According to DFT (LDA), ordered V2Al0.5Ga2.5 in P1 (remark: doubtful: it includes the strain energy of another functional's geometry) has an energy relative to the composition-weighted average of V2Al3 and V2Ga3 in their C2/m forms of -5.416 meV atom⁻¹.